Calculated properties

When Al4PSb3 (I-42m, tetragonal) is calculated with PBEsol, the volume per atom is 26.7 Å3/atom. When InGa4P3As2 (R3m) is calculated with LDA, the volume per atom is 21.6 Å3/atom. We ran PET-OMat-S (machine-learned potential) on InGa4AsBi4 (R3m) and found that its volume per atom is 33.0 Å3/atom. When W3MoS2Se6 (Pmm2, orthorhombic) is calculated with LDA, the volume per atom is 19.0 Å3/atom.